Calculated properties

Formula  Case  Functional  Remark  Result
lone iron adatom on suspended monolayer 1H-WSe₂ with one W and three of its coordinating Se atoms missing, cut from the upper surface  as adsorbed, bottom-side approach  r2SCAN+rVV10  -  Bader effective charge of Fe, positive for electron loss 0.59 e; μ_Fe (Hirshfeld) 2.88 μ_B; total spin moment M_tot 2 μ_B; r_min(Fe–Se) 2.34 Å; r_min(Fe–W) 2.95 Å
amorphous InGaZnO₄ with a low mass density of 5.24 g cm⁻³  O atom (bonded to 1 In, 1 Ga and 1 Zn at 1.85 to 2.21 Å), defect-free, melt-quenched sample 1  r²SCAN  such values missed their lab check; a learned potential made the glass  oxygen-17 quadrupolar coupling C_Q 4.99 MHz; quadrupolar asymmetry parameter η_Q 0.42
hydroxylated (101) surface of α-cristobalite SiO₂, 4.9 OH nm⁻², all single silanols  reaction O-Sn(NMe2)3* + OH → O-Sn(NMe2)2(OH)* + NMe2 (ligand's substitution by a radical; following O-H* + Sn(NMe2)4 → O-Sn(NMe2)3* + HNMe2; the grafted Sn is bonded to one O of the surface), periodic surface cell, 1.63 nm²  HSE06-D3(BJ)//r2SCAN+rVV10  not checked against measurements; the saddle may be that of another motion  saddle-point energy relative to the separated reactants -1.66 eV; backward barrier from the adsorbed products 0.23 eV
NC(O)O* → CO₂* + N* on Cu(111)  -  harmonic transition-state theory on RPBE//rev-vdW-DF2  -  decadic logarithm of the forward rate coefficient in s⁻¹ at 200 °C 8.9; decadic logarithm of the forward rate coefficient in s⁻¹ at 300 °C 9.7; decadic logarithm of the forward rate coefficient in s⁻¹ at 400 °C 10.3; log10 of the reverse reaction rate per site in s⁻¹ at unit coverages and 300 °C 6.6
reaction Mo((CH3)3CN)2(N(CH3)2)2(g) + 6 H2(g) → Mo(s) + 2 CH3NCH2(g) + N2(g) + 8 CH4(g)  -  RPBE//rev-vdW-DF2  this method missed its lab check, putting depositions too far uphill  ΔE_rxn (electronic) -4.74 eV; free energy change of the reaction at 200 °C, 1 bar of each gas -7.62 eV; free energy change of the reaction at 300 °C, 1 bar of each gas -8.29 eV; free energy change of the reaction at 400 °C, 1 bar of each gas -8.93 eV
bare Mo(110) versus 4H-SiC(0001), with one OH on each top Si atom  initial uptake of MoCl5 after the inhibitor (dimethylamino)trimethylsilane (100 Pa; a full layer wherever it stays), under 10 Pa of precursor  transition-state theory on rev-vdW-DF2//r2SCAN+rVV10 (no better than guessing on published processes)  this method missed its lab check on sticking probabilities; first steps on ideal surfaces, not a film's selectivity; this approach missed its lab check on selectivity; uptake on Mo(110) may be too high; uptake on hydroxylated SiC may be too high  log₁₀ of the uptake selectivity ratio, Mo(110) over hydroxylated SiC, at 250 °C 9.4; log₁₀ of the uptake selectivity ratio, Mo(110) over hydroxylated SiC, at 400 °C 8.7; log₁₀ of the uptake selectivity ratio, Mo(110) over hydroxylated SiC, at 550 °C 8.2
an adlayer of CHC on Ru(0001)  1.02 nm² cell  RPBE//rev-vdW-DF2  -  E_f per adsorbate at 1.0 nm⁻² (average, referenced to CH₄(g) and H₂(g)) 2.58 eV; E_f per adsorbate at 2.9 nm⁻² (average, referenced to CH₄(g) and H₂(g)) 2.66 eV; E_f per adsorbate at 3.9 nm⁻² (average, referenced to CH₄(g) and H₂(g)) 2.72 eV; E_f per adsorbate at 4.9 nm⁻² (average, referenced to CH₄(g) and H₂(g)) 2.90 eV; E_f per adsorbate at 5.9 nm⁻² (average, referenced to CH₄(g) and H₂(g)) 3.01 eV; E_f per adsorbate at 6.9 nm⁻² (average, referenced to CH₄(g) and H₂(g)) 3.17 eV
AlMe3 adsorbed on Si(100)-(2×1), with one Br on each dimer atom  coverage 0.85 per nm², intact  RPBE-D3//r2SCAN+rVV10  not checked against measurements; at best metastable, as a reacted form is lower in r2SCAN+rVV10  ΔE_ads relative to ½ Al2(CH3)6(g) 0.03 eV
HN(CH₃)₂* → CH₃NHCH₂* + H* on Ni(111)  -  harmonic transition-state theory on optB88-vdW//rev-vdW-DF2  the same calculation in rev-vdW-DF2 missed its lab check on barriers  decadic logarithm of the forward rate coefficient in s⁻¹ at 200 °C 4.1; decadic logarithm of the forward rate coefficient in s⁻¹ at 300 °C 5.6; decadic logarithm of the forward rate coefficient in s⁻¹ at 400 °C 6.7; log10 of the reverse reaction rate per site in s⁻¹ at unit coverages and 300 °C 5.8; log10 of the reactive sticking probability at 300 °C -1.1
chlorinated monoclinic HfO2(-111), with 9.2 Cl per nm²  reaction HfH2* + 2 Cl* → Hf vacancy + HfH2Cl2(g) at a top Hf atom (originally bonded to 4 O and 3 Cl), 1.31 nm² cell  rev-vdW-DF2//r2SCAN+rVV10  not checked against measurements; includes the strain of a crowded layer; may include a rearrangement of the surface  etch product desorption energy 3.28 eV
theta-Al₂O₃  N at the O position, charge +2, spin 1/2, on the O site with 3 Al at a mean 1.83 Å, about C1 symmetry, nucleus: O with 4 Al at 1.81 to 2.10 Å, 3.01 Å from the atom with the most spin  r2SCAN on HSE06 geometries  -  eQV_zz/h at the ¹⁷O nucleus -1.08 MHz; N↑ − N↓ in the atom's Voronoi cell 0.013 electrons
amorphous indium gallium zinc oxide with an atomic ratio of In:Ga:Zn = 1:2:1  O atom (bonded to 1 In and 3 Ga at 1.87 to 2.16 Å), defect-free, melt-quenched sample 1  HSE06 on r2SCAN geometries  such values missed their lab check; a learned potential made the glass  oxygen-17 quadrupolar coupling C_Q 2.79 MHz
Hf₀.₅Zr₀.₅O₂ (polar orthorhombic, Pca2_1) co-doped with Gd on 12.5% and Ti on 6.25% of cation sites, with charge-compensating vacancies on 3.12% of the O sublattice  fully relaxed, single Hf₁₃Zr₁₃Gd₄Ti₂O₆₂ SQS  r²SCAN  not checked against measurements; the polar phase is strongly distorted  direction-averaged optical permittivity 4.84
clean (100) surface of TiN  C atom (bonded to 3 H and C) of intact adsorbed Pt(MeCp)Me3, surface coverage 0.86 nm⁻²  RPBE ΔSCF on r2SCAN+rVV10 geometries  not checked against measurements; partly dissociated, with a bond stretched by over 18%  core-level C 1s binding-energy shift (relative to C bonded to 3 H and C in gaseous Pt(MeCp)Me3, after adding the adsorbate-free surface's work function) -2.41 eV
the aqueous cleavage of the Si-N bond of Si(NH2)3-NH2 (a cluster model of silicon nitride) by water (helped by H3PO4)  3 further explicit waters, etchant at 1 mol/L, an alternative to the lowest path found, associative path  ωB97M-V/SMD//B3LYP-D4  this method missed its lab check; ωB97M-V's Si-N barriers are far below those from measured etch rates  ΔG‡(25 °C, largest rise from reactants or any earlier minimum) 38.7 kJ/mol
an interstitial O2 molecule in amorphous Ga-Zn oxide (Ga:Zn = 2:1)  at a site beside a void where it rests at charge 0 as a triplet O2 molecule, with O bonded to Zn at 2.34 Å, and O bonded to no metal  r²SCAN  a learned potential made the glass; not checked against measurements, and a related check on crystals missed; one site in one model; includes a lasting rearrangement of the glass  (−2/0) charge transition level below the CBM 0.68 eV; (−1/0) charge transition level below the CBM 0.86 eV